{"compound": "bare β-Ga2O3(010)", "system": "top Ga atom (originally bonded to 3 O) carrying 2 OiPr (the surface has 2 H on its O atoms), 1.37 nm² cell", "method": "r2SCAN+rVV10", "remark": "a state may be metastable; the surface is metastable, as it has a lower form", "Ga Bader charge [e]": 1.96, "Q_Bader(ligands, total) [e]": -1.26, "Δz of the Ga atom (positive outward) [Å]": 0.31, "bond length from the Ga atom to its nearest bonded surface atom [Å]": 1.82, "remaining back-bond count of the Ga atom to the surface": 2}